First-principles data

| Crystal | System | Functional | Remark | Result |
|---|---|---|---|---|
| Si-terminated C54-TiSi2(111) surface with one Si atom at 0.6 Å depth replaced by Ge | axes a < b < c | rev-vdW-DF2 | this method missed its lab check on pure metals; the clean surface is partly reconstructed | substitution energy of Ge for Si relative to bulk Ge and bulk Si -0.12 eV; seg. energy (ref. like site at depth 4.4 Å, negative favors this site) -0.41 eV |
| antipolar orthorhombic (Pbca) HfO2 with Zr on 50% of the cation sites, with the dopants filling adjacent cation planes in turn, normal to the polar phase's a axis | stress-free, Hf16Zr16O64 cell | PBEsol | - | smallest pseudocubic lattice constant 5.006 Å; intermediate pseudocubic lattice parameter 5.058 Å; long-axis lattice parameter of the pseudocubic cell 5.234 Å |
| amorphous indium gallium zinc oxide with an atomic ratio of In:Ga:Zn = 1:2:1 | In atom (bonded to 6 O; 3.38 Å from the defect) at an O vacancy holding two H (charge +2; as one H on metal and a hydroxyl; the missing O was bonded to 2 In, 1 Ga and 1 Zn; nearest metals Zn at 2.0 Å, Ga at 2.1 Å, In at 2.5 Å, In at 2.9 Å and Ga at 3.2 Å) | r2SCAN | not checked against measurements; a learned potential made the glass; without the cell's charged background, about 0.2 eV higher per unit of positive charge; with the core hole its sign may differ | initial-state In 1s core-level binding energy shift relative to the In average in the defect-free film -0.20 eV; change in the atom's initial-state In 1s binding energy on introducing the defect 0.12 eV |
| gas-phase negative ion formation via e⁻ + IrOCl4 → IrCl4 + O⁻ | - | CCSD(T)//ωB97X-D3(BJ) | not checked against measurements; some of this molecule's thresholds have a large triples correction | minimum energy thermochemically required for the reaction at 0 K 1.73 eV |
| clean Si(001)-(2×1) with its surface layer replaced by Sb | neutral Ge atom on Si's site, 2.36 nm² cell | ωB97M-V//r²SCAN+rVV10 | r2SCAN+rVV10 missed its lab check | E_seg, 9th → 2nd layer (negative if favorable) -0.02 eV; layer-9-to-layer-3 segregation energy, inter-row position, negative values favour segregation -0.03 eV; segregation energy to the 4th atomic layer from the 9th, between the dimer rows (negative = energetically favored) -0.04 eV; E_seg, 9th → 4th layer, under a dimer row (negative if favorable) 0.03 eV; sixth-layer segregation energy, referenced to the ninth layer, negative if favourable 0.00 eV |
| the reaction Ta(N(CH3)2)3N* → Ta(N(CH3)2)3* + N* on N-terminated ε-TaN(10-11) | - | rev-vdW-DF2 | a lower path, on which other bonds change too, may exist | transition-state Ta–N bond length for the bond being broken 3.33 Å; imaginary frequency of the transition state (magnitude, rigid slab) 22 cm⁻¹; net Bader charge of the adsorbate at the transition state -0.59 e; zero-point energy contribution to the forward activation barrier 0.03 eV |
| amorphous ternary oxide containing gallium and zinc in a mole ratio of 1 to 2 | O atom (bonded to 2 Ga and 2 Zn at 1.89 to 2.12 Å), defect-free, quenched sample 1 | LAK on r²SCAN geometries | such values missed their lab check; a learned potential made the glass | ¹⁷O quadrupolar coupling constant C_Q 1.01 MHz |
| the reaction CHCHCHC* + O* → CCHCHC* + OH* on Rh(111) | - | optB88-vdW//rev-vdW-DF2 | not checked against measurements | energy change of the surface reaction, each species adsorbed on its own 0.05 eV |
| amorphous indium gallium zinc oxide with an atomic ratio of In:Ga:Zn = 2:1:3 | O atom (bonded to 1 Ga and 3 Zn at 1.86 to 2.08 Å), defect-free, quenched sample 2 | r2SCAN | such values missed their lab check; a learned potential made the glass | ¹⁷O quadrupolar coupling constant C_Q 2.38 MHz; η (EFG) 0.72 |
| OCH3 adsorbed on silanol-terminated α-cristobalite SiO2(101), 4.9 single (non-geminal) silanols per nm² | coverage 0.61 per nm², intact | r²SCAN+rVV10 | - | net Bader charge of the adsorbate 0.03 e; vacuum energy level shift on adsorption -0.37 eV; adsorbate spin magnetic moment from Hirshfeld partitioning (absolute value) 0.98 μB |
| gaseous HfF(NH3) | name: amminefluorohafnium | ωB97M-V without VV10//ωB97X-D3(BJ) | not checked against measurements | isotropic static electronic polarizability 16.7 Å³ |
| gaseous GeMe(OMe) | name: methoxo(methyl)germanium | r²SCAN-D4//ωB97X-D3(BJ) | not checked against measurements | ionization energy without geometry relaxation 8.42 eV; adiabatic ionization potential 8.07 eV; electron affinity (vertical) 0.31 eV; adiabatic electron affinity (AEA) 0.51 eV; negative-ion vertical detachment energy 0.64 eV |
| w-Al0.67Sc0.33N with Zn at 12.5% of the metal sites and charge-balancing vacancies at 4.17% of the N sites | stress-free, one quasi-random Al26Sc16Zn6N46 cell, single domain | LDA | the same calculation in r2SCAN+rVV10 missed its lab check | d33 34.2 pm/V; d31 -12.0 pm/V; d15 -2.8 pm/V; effective d33,f of a film clamped by its substrate, along c 16.40 pm/V |
| wurtzite gallium nitride | Ir_Ga defect, net spin 2 μB at charge 0 and 3 μB at charge -1 | HSE06 + one-dimensional multiphonon theory | such values missed their lab check badly, and real capture can be far faster | σn (direct multiphonon, 300 K, q = 0) 3.3e-15 cm²; σn (direct multiphonon, 150 K, q = 0) 5.4e-15 cm²; σn (direct multiphonon, 450 K, q = 0) 2.3e-15 cm²; nonradiative electron capture coefficient at 300 K, direct multiphonon emission, for a center initially in charge state 0 8.5e-08 cm³/s; activation energy of the electron capture cross-section near 300 K, charge state 0 -0.02 eV |
| gas-phase dissociation ZnEtI → ZnI + C2H5 | - | PBE0-D3(BJ)//ωB97X-D3(BJ) | not checked against measurements | bond cleavage energy at 0 K 2.68 eV |
| zincblende zinc telluride | Sb_Te defect | r²SCAN+rVV10 with HSE06 band edges | a further charge may be stable; this method missed its lab check | maximum stable charge state 0.00 e; lowest thermodynamically stable charge state -1 e |